Computed values

cubic yttrium nitride [Fm-3m], (001) surface, 12.1 Å thick layer by DFT (LDA) -> ionisation energy 3.5 eV
alpha-germanium telluride [R3m], (11-20) surface, 16.9 Å thick layer by DFT (PBEsol) -> ionisation energy 4.8 eV
orthorhombic hafnium silicate [Cmmm], (010) surface, 13.1 Å thick layer by DFT (PBEsol) -> ionisation energy 7.2 eV
monoclinic YSc2N3 [C2/m], (010) surface, 14.8 Å thick layer by DFT (PBE) -> ionisation energy 2.8 eV